HSE06 gives monoclinic potassium lithium cadmium oxide KLiCdO2 [C2/m] a mean K–neighbor distance (15 nearest neighbors) of 3.165 angstrom.